r²SCAN predicts that Y4P4TeSe3 [Cm] has an energy of mixing from YPSe and YPTe in the P21/m structure of 25.06 meV/atom.